| compound | symmetry | case | method | surface energy [J m⁻²] |
|---|---|---|---|---|
| monoclinic SnCdCu2Te3Se | #8 | (010) face | r²SCAN | 0.5 |